Within ωB97M-V/SMD//B3LYP-D4, the aqueous cleavage of the Si-O bond of Si(OSi(OH)3)(OH)2-OSi(OH)3 (a cluster model of SiO2) by water (helped by H3PO4) (explicit solvation by 3 further H2O, 1 mol dm⁻³ etchant, by an associative mechanism) (remark: this method missed its lab check; in ωB97M-V/SMD it lies below a neighboring minimum, so is no barrier from that side) is found to have a ΔG‡(TS1) vs. separated reactants (Si–O formation, 25 °C) of 52.5 kJ/mol.

scission of the Si–P linkage in SiF3–PH2 (cluster representing Si:P) by the OH⁻ anion in water (explicit solvation by 3 further H2O, 1 mol dm⁻³ etchant, by an associative mechanism) was studied in PBE0-D3(BJ)/SMD//B3LYP-D4 (remark: this method missed its lab check; no saddle was found, so a constrained structure stands in for it), where its Gibbs free energy of the first transition state (Si-O bond formation and H transfer) relative to the separated reactants at 25 °C equals 38.3 kJ/mol.

the aqueous cleavage of the In-Sb bond of In(OH)2(H2O)-SbH2 (a cluster model of InSb) by water (3 further explicit waters, in pure water, hydrolysis) was studied in LC-ωPBE-D3(BJ)/SMD//B3LYP-D4 (remark: this method missed its lab check; includes the metal's uptake of water; the metal may hold too few waters), where its Gibbs energy of the first transition state relative to the separated reactants (2 In-O bonds form and In-Sb breaks, 25 °C) equals 113.0 kJ/mol, its intermediate Gibbs energy measured from the separated reactants, with the bond broken and no new group other than water on the metal, 25 °C equals 93.3 kJ/mol, its ΔG of TS2 vs. separated reactants (H transfer, 25 °C) equals 113.1 kJ/mol and its relative free energy of the product complex (PC) at 25 °C, with the sum of the isolated reactants set to zero equals 47.2 kJ/mol.

hydrolysis of the Ge–Si bond in the SiGe cluster model GeF3-SiH3 by H2O in aqueous solution (model with 3 extra explicit waters, reacting associatively in pure water) was studied in ωB97M-V/C-PCM//B3LYP-D4 (remark: this method missed its lab check), where its Gibbs energy change at 25 °C on going from the separated reactants to transition state 1 (Ge-O formation accompanied by 2 H transfers) equals 58.2 kJ/mol, its Gibbs free energy of the intermediate (adduct) relative to the separated reactants at 25 °C equals 22.1 kJ/mol and its ΔG_TS2 (Ge-Si breaking + H transfer, T = 25 °C, relative to the free reactants) equals 192.5 kJ/mol.

Within LC-ωPBE-D3(BJ)/SMD//B3LYP-D4, Sn-O bond breaking by F⁻(aq) in SnO2 modeled as a Sn(OH)3-OSn(OH)3 cluster (3 additional explicit waters, etchant concentration 1 mol/L, via initial coordination of the entering group to the metal) (remark: this method missed its lab check; includes the metal's uptake of water; the metal may hold too few waters; forms with a further bridge, which can be much lower, were left out) is found to have a Gibbs free energy of the first transition state (Sn-F bond formation and H transfer) relative to the separated reactants at 25 °C of -56.7 kJ/mol, a ΔG(separated reactants → intermediate) at 25 °C, with the bond still intact and a new ligand other than water on the metal of -112.2 kJ/mol and a G(TS2) − G(separated reactants) for the Sn–O bond-breaking step at 25 °C of -64.8 kJ/mol.

Within r2SCAN-D4/SMD//B3LYP-D4, the reaction GeH2(GeH3)-GeH3 + H2O (Ge-Ge cleavage, aqueous, Ge cluster model) (direct mechanism in pure water, no adduct, 6 extra explicit H2O) (remark: this method missed its lab check; no saddle was found, so a constrained structure stands in for it) is found to have a Gibbs free energy of the first transition state (Ge-O bond formation and Ge-Ge bond cleavage) relative to the separated reactants at 25 °C of 158.3 kJ/mol.

the hydrolytic cleavage by H3O⁺(aq) of the Si–O bond in Si(OH)3-OH (explicit solvation by 6 further H2O, 1 mol dm⁻³ etchant, by an associative mechanism) was studied in r2SCAN-D4/SMD//B3LYP-D4 (remark: this method missed its lab check; in ωB97M-V/SMD it lies below a neighboring minimum, so is no barrier from that side; probably too high, as the hydronium must stay beside the bond), where its Gibbs free energy of the first transition state (Si-O bond formation and H transfer) relative to the separated reactants at 25 °C equals 56.0 kJ/mol and its ΔG of TS2 vs. separated reactants (H transfer, 25 °C) equals 50.1 kJ/mol.

Within r2SCAN-D4/SMD//B3LYP-D4, Si–Si bond breaking in SiF3–SiH2CH3 by OH⁻ in aqueous medium, a molecular model of carbon-doped silicon (explicit solvation by 3 further H2O, 1 mol dm⁻³ etchant, by an associative mechanism) (remark: this method missed its lab check) is found to have a Gibbs energy change at 25 °C on going from the separated reactants to transition state 1 (Si-O formation accompanied by 2 H transfers) of 29.2 kJ/mol, a G(first intermediate, adduct) − G(separated reactants) at 25 °C of -58.7 kJ/mol, a ΔG(separated reactants → TS2) for Si–Si bond cleavage at 25 °C of 31.3 kJ/mol, a free energy of intermediate 2, with the bond cleaved and a new group on the centre, relative to the isolated reactants at 25 °C of 13.3 kJ/mol, a ΔG(separated reactants → TS3) at 25 °C with 2 H transfers in TS3 of 13.7 kJ/mol and a relative free energy of the product complex (PC) at 25 °C, with the sum of the isolated reactants set to zero of -168.9 kJ/mol.

the aqueous cleavage of the Ga-N bond of Ga(OH)2(H2O)-NHGa(OH)2(H2O) (a cluster model of GaN) by NH2OH (by its O) (3 additional explicit waters, etchant concentration 1 mol/L, via initial coordination of the entering group to the metal) was studied in PBE0-D3(BJ)/SMD//B3LYP-D4 (remark: this method missed its lab check; includes the metal's uptake of water; the metal may hold too few waters; forms with a further bridge, which can be much lower, were left out), where its ΔG‡(TS1) vs. separated reactants (Ga–O formation, 25 °C) equals 20.6 kJ/mol.

hydrolytic Si–N scission mediated by aqueous H3PO4 in a SiF3-NHSiF3 cluster representing silicon nitride (explicit solvation by 3 further H2O, 1 mol dm⁻³ etchant, by an associative mechanism) was studied in LC-ωPBE-D3(BJ)/SMD//B3LYP-D4 (remark: this method missed its lab check; no saddle was found, so a constrained structure stands in for it), where its ΔG‡(TS1) vs. separated reactants (Si–O formation, 25 °C) equals 25.8 kJ/mol.

the aqueous cleavage of the Ge-O bond of GeH2(GeH3)-OH (a cluster model of germanium) by water (model with 3 extra explicit waters, reacting associatively in pure water) was studied in LC-ωPBE-D3(BJ)/SMD//B3LYP-D4 (remark: this method missed its lab check; in ωB97M-V/SMD it lies below a neighboring minimum, so is no barrier from that side), where its Gibbs energy change at 25 °C on going from the separated reactants to transition state 1 (Ge-O formation accompanied by 2 H transfers) equals 96.1 kJ/mol and its Gibbs free energy ΔG at 25 °C of the second transition state, involving cleavage of the Ge–O bond and 2 hydrogen transfers, referenced to infinitely separated reactants equals 97.5 kJ/mol.

the aqueous cleavage of the Si-O bond of Si(OH)3-OC(O)CH3 (a cluster model of deposited SiO2) by water (helped by H3PO4) (explicit solvation by 3 further H2O, 1 mol dm⁻³ etchant, by an associative mechanism) was studied in LC-ωPBE-D3(BJ)/SMD//B3LYP-D4 (remark: this method missed its lab check; no saddle was found, so a constrained structure stands in for it; in ωB97M-V/SMD it lies below a neighboring minimum, so is no barrier from that side), where its ΔG‡(TS1) vs. separated reactants (Si–O formation, 25 °C) equals 41.3 kJ/mol.

the aqueous cleavage of the Si-Si bond of SiF3-Si(GeH3)3 (a cluster model of SiGe) by OH⁻ (3 further explicit waters, etchant at 1 mol/L, associative path) was studied in ωB97M-V/SMD//B3LYP-D4 (remark: this method missed its lab check), where its Gibbs energy change at 25 °C on going from the separated reactants to transition state 1 (Si-O formation accompanied by 2 H transfers) equals 40.6 kJ/mol, its G(first intermediate, adduct) − G(separated reactants) at 25 °C equals -70.3 kJ/mol, its Gibbs energy at 25 °C of the second transition state, where the silicon–oxygen bond forms, referenced to infinitely separated reactants equals -36.0 kJ/mol, its second-intermediate free energy referenced to the free reactants (adduct, 25 °C) equals -37.8 kJ/mol, its G(TS3) − G(separated reactants), Si–Si breaks, 25 °C equals -21.3 kJ/mol and its ΔG(INT3) vs. separated reactants (bond broken, new group on the center, 25 °C) equals -42.0 kJ/mol.

hydrolysis of the Si–O bond in the SiO2 cluster model Si(OH)3-OSi(OSiH3)3 by H2O in aqueous solution (model with 3 extra explicit waters, reacting associatively in pure water) was studied in r2SCAN-D4/SMD//B3LYP-D4 (remark: this method missed its lab check; in ωB97M-V/SMD it lies below a neighboring minimum, so is no barrier from that side), where its ΔG‡(TS1) vs. separated reactants (Si–O formation, 25 °C) equals 47.0 kJ/mol, its ΔG of TS2 vs. separated reactants (H transfer, 25 °C) equals 65.4 kJ/mol and its TS4 Gibbs energy ΔG referenced to the separate reactants at 25 °C (Si–O bond rupture) equals 71.6 kJ/mol.

the breaking of the Sn-O bond in a cluster model of SnO2, Sn(OH)3-OSn(OH)3, on reaction with H3PO4 in the aqueous phase (1 further explicit water, [etchant] = 1 M, path with the metal binding the incoming group first) was studied in ωB97M-V/C-PCM//B3LYP-D4 (remark: this method missed its lab check; in ωB97M-V/SMD it lies below a neighboring minimum, so is no barrier from that side; includes the metal's uptake of water; the metal may hold too few waters; forms with a further bridge, which can be much lower, were left out), where its ΔG‡(TS1) vs. separated reactants (Sn–O formation, 25 °C) equals -42.3 kJ/mol and its ΔG(separated reactants → Sn-O cleavage TS3) at 25 °C equals -22.3 kJ/mol.

Within ωB97M-V/SMD//B3LYP-D4, the breaking of the In-O bond in a cluster model of In2O3, InCl2(H2O)-OIn(OH)2(H2O), on reaction with H3PO4 in the aqueous phase (3 additional explicit waters, etchant concentration 1 mol/L, via initial coordination of the entering group to the metal) (remark: this method missed its lab check; in ωB97M-V/SMD it lies below a neighboring minimum, so is no barrier from that side; includes the metal's uptake of water; the metal may hold too few waters; forms with a further bridge, which can be much lower, were left out) is found to have a Gibbs free energy of the first transition state (In-O bond formation and H transfer) relative to the separated reactants at 25 °C of -73.1 kJ/mol.